Compound, Case, Functional, Remark, Result
the gas-phase reaction BiH2(OH) → BiH2 + OH, -, PBE0-D3(BJ), -, Bi-O bond distance to the departing ligand in the reactant complex 2.073 angstrom; total WMBO to the leaving ligand 0.78; relaxed bond force constant k_relaxed for the bond that dissociates 271 N/m; Bader fragment charge of the leaving ligand before dissociation -0.59 e; electronic dissociation energy with fragments kept at their geometries in the reactant 294 kJ mol⁻¹
the gas-phase ion-pair formation e⁻ + nHexNH2 → CH3CH2CH2CH2CH2CH2⁺ (rearranged) + NH2⁻ + e⁻, parent molecule: hexylamine, CCSD(T)//ωB97X-D3(BJ), not checked against measurements, thermochemical threshold at 0 K 9.78 eV
(111) SrTiO₃/BaTiO₃ perovskite SL, "cation planes per layer: 1/1, stress: 0, space group: R3m, axes: pseudocubic, a ≤ b ≤ c", PBEsol, "not checked against measurements; the cell is polar, so this may be a frozen ferroelectric's response; omits the quantum motion that keeps real SrTiO3 non-polar", point-charge polarization with formal ionic charges 19.3 μC cm⁻²
InGaZnO₄ (amorphous), "O atom (bonded to 2 In and 1 Zn; to 2 In, 1 Ga and 1 Zn without the defect; 2.51 Å from the defect) at an O vacancy (charge +2; the missing O was bonded to 2 In and 2 Ga; nearest metals Ga at 2.2 Å, In at 2.3 Å, Ga at 2.3 Å, In at 2.7 Å and Zn at 3.0 Å)", LAK on r2SCAN geometries, such values missed their lab check; a learned potential made the glass; includes a lasting rearrangement of the glass, oxygen-17 quadrupolar coupling C_Q 4.71 MHz